Computed values

ordered Ge₀.₄Si₀.₆ (space group Cm, no. 8), Si-site P (site 4 of 6), on 1 of 18 sublattice sites | PBE+rVV10L (remark: doubtful: it includes the strain energy of another functional's geometry) | substitution energy E_sub 0.34 eV
Ca₂WMoO₈ (space group C2, no. 5), Ca-site Y (site 1 of 2), on 1 of 4 sublattice sites | PBEsol (remark: doubtful: it includes the strain energy of another functional's geometry) | substitution energy E_sub -0.26 eV
CsHgSb (space group P6₃/mmc, no. 194), Sb-site Ge, on 1 of 8 sublattice sites | WC | substitution energy E_sub 1.01 eV
Al6P5N (space group P31m), O substituting for P (site 1 of 2), 1 in 15 | r2SCAN | substitution energy E_sub -1.96 eV
ordered Ga₀.₂Al₀.₈P (space group I4̄, no. 82), P-site Si (next to 4 Al), on 1 of 15 sublattice sites | PET-OMat-S (machine-learned potential) | substitution energy E_sub 2.39 eV
1T-TiSe₂, Ti-site Sc, 1-in-9 doping, with -3.6% equibiaxial strain parallel to (0001) | optB88-vdW (remark: doubtful: it includes the strain energy of another functional's geometry) | substitution energy E_sub -0.18 eV
SnSi₅C₆ (space group P3m1, no. 156), C-site P (site 1 of 6), on 1 of 18 sublattice sites | PET-MAD-S 1.6 (machine-learned potential) | substitution energy E_sub 0.68 eV
ordered Ge₁.₅Si₁.₅N₄ (space group R3̄m, no. 166), N-site S (next to 2 Ge and 2 Si), on 1 of 16 sublattice sites | PBEsol | substitution energy E_sub 3.30 eV
D019 Fe₃Ga (space group P6₃/mmc, no. 194), Ga-site Al, on 1 of 6 sublattice sites | MACE-MPA-0 (machine-learned potential) | substitution energy E_sub -0.29 eV
RhCo (space group P6̄m2, no. 187), Co-site Ni, on 1 of 18 sublattice sites | r2SCAN (remark: doubtful: it includes the strain energy of another functional's geometry) | substitution energy E_sub -0.05 eV
PbNbO3 (space group Pm-3m), Al substituting for Pb, 1 in 8 | SevenNet-l3i5 (machine-learned potential) | substitution energy E_sub 0.93 eV
In₃GaSe₂S₂ (space group R3m, no. 160), Se-site Cl (next to 3 In), on 1 of 8 sublattice sites | PET-OMat-S (machine-learned potential) (remark: doubtful: it includes the strain energy of another functional's geometry) | substitution energy E_sub -0.21 eV
ZrNbO₄ (space group P4̄m2, no. 115), O-site N (next to 2 Nb), on 1 of 16 sublattice sites | PBE | substitution energy E_sub 2.02 eV
ferroelectric orthorhombic ZrO₂, O-site N (3-fold site), on 1 of 16 sublattice sites | PBEsol | substitution energy E_sub 5.29 eV
NbReSi (space group P31m, no. 157), Si-site Sb (6-fold site), on 1 of 9 sublattice sites | r²SCAN+SOC (remark: doubtful: it includes the strain energy of another functional's geometry) | substitution energy E_sub 2.89 eV
Ga2NP (space group P3m1), S substituting for N, 1 in 9 | PBE | substitution energy E_sub -1.23 eV
In3AlO6 (space group R3), Ge substituting for In (site 1 of 3), 1 in 12 | PBEsol | substitution energy E_sub 1.22 eV
TaWMo₂S₈ (space group Pmm2, no. 25), S-site Cl (next to 1 Mo and 2 W), on 1 of 16 sublattice sites | PET-OMat-S (machine-learned potential) (remark: doubtful: it includes the strain energy of another functional's geometry) | substitution energy E_sub 0.65 eV
Sn2Si4C5Ge (space group Pm), Bi substituting for Sn (4-fold site), 1 in 4 | r2SCAN | substitution energy E_sub 0.88 eV
LiPd7 (space group Fm-3m), Cu substituting for Li, 1 in 4 | PBEsol (remark: doubtful) | substitution energy E_sub 1.10 eV
Ti5Ga4 (space group P63/mcm), In substituting for Ga (9-fold site), 1 in 16 | PBEsol | substitution energy E_sub 0.65 eV
Hf2ZrTiO8 (space group C222), S substituting for O (next to 1 Hf, 1 Ti and 1 Zr), 1 in 32 | rev-vdW-DF2 (remark: doubtful: it includes the strain energy of another functional's geometry) | substitution energy E_sub 4.20 eV
PbCdTe₂ (space group R3̄m, no. 166), Pb-site In, on 1 of 7 sublattice sites | SevenNet-l3i5 (machine-learned potential) | substitution energy E_sub 0.26 eV
Al₄PAs₂Sb (space group P4̄2m, no. 111), P-site Ge, on 1 of 4 sublattice sites | PET-OMAD-S (machine-learned potential) | substitution energy E_sub 1.61 eV
MnZrO₃ (space group R3c, no. 161), Mn-site Ga, on 1 of 8 sublattice sites | PBE | substitution energy E_sub 1.45 eV
KNa₂AsO₄ (space group I4̄2m, no. 121), As-site Si, on 1 of 4 sublattice sites | SCAN (remark: doubtful: it includes the strain energy of another functional's geometry) | substitution energy E_sub -1.99 eV
TaNbC (space group P2/m), Sn substituting for Ta (site 1 of 2), 1 in 8 | PBE | substitution energy E_sub 3.17 eV
TiCuAl₄ (space group P4/nmm, no. 129), Ti-site Zr, on 1 of 4 sublattice sites | MACE-MPA-0 (machine-learned potential) | substitution energy E_sub -0.30 eV
Na₂HCl (space group R3̄m, no. 166), Cl-site Te, -0.8% (0001) biaxial strain ({111} of the parent cubic lattice), 1 out of 7 replaced | PBEsol | substitution energy E_sub 4.15 eV
BaYCu2O5 (space group P4/mmm), Li substituting for Cu, 1 in 8 | PBE | substitution energy E_sub -1.69 eV
CsRbSnI₆ (space group F4̄3m, no. 216), Sn-site Hf, on 1 of 4 sublattice sites | PBEsol | substitution energy E_sub -3.01 eV
ordered Si₀.₅Sn₀.₅ (space group P1, no. 1), Si-site Al (site 4 of 4), on 1 of 16 sublattice sites | rVV10 (remark: doubtful: it includes the strain energy of another functional's geometry) | substitution energy E_sub -0.24 eV